First-principles data

* the aqueous cleavage of the Si-Ge bond of SiH2F-GeH3 (a cluster model of SiGe) by F⁻, 3 further explicit waters, etchant at 1 mol/L, associative path: DLPNO-CCSD(T)/CBS//B3LYP-D4 plus ωB97M-V/SMD solvation (remark: this method missed its lab check; no saddle was found, so a constrained structure stands in for it) relative Gibbs energy of the third transition state (Si-O bond formation, 25 °C, separated reactants = 0) 30.0 kJ mol⁻¹
* diamond (Fd-3m) with Sb on 0.781% of the C sites (1.4×10²¹ cm⁻³), periodic array of neutral dopants, at the undoped r2SCAN lattice, no spin-orbit coupling: HSE06 on r2SCAN geometries (remark: this method missed its lab check) theoretical doping-induced band gap change between the host-like band edges -0.228 eV
* Cu2O (Pn-3m), Na on Cu's site next to Zn on Cu's site, in its lowest form at each charge: HSE06 hybrid DFT (remark: not checked against measurements) minimum principal component of the elastic dipole tensor, charge state -1, Fermi level at the valence band maximum (positive for expansion) 4.8 eV, middle principal elastic dipole moment at charge -1, Fermi level at VBM (sign convention: positive expands the crystal) 5.4 eV, maximum eigenvalue of the elastic dipole tensor P_ij for q = -1 and E_F = E_VBM (positive = expansive) 6.6 eV
* gaseous Rh(EtCp)(C2H4), name: (ethylcyclopentadienyl)(ethylene)rhodium: G0W0@ωB97X-D3(BJ)//ωB97X-D3(BJ) (remark: not checked against measurements) binding energy of occupied level 1 counted down from the HOMO, degenerate levels counted once 6.8 eV, binding energy of occupied level 2 counted down from the HOMO, degenerate levels counted once 7.7 eV, binding energy of occupied level 3 counted down from the HOMO, degenerate levels counted once 8.3 eV, binding energy of occupied level 4 counted down from the HOMO, degenerate levels counted once 9.2 eV, binding energy of occupied level 5 counted down from the HOMO, degenerate levels counted once 10.1 eV, binding energy of occupied level 6 counted down from the HOMO, degenerate levels counted once 10.3 eV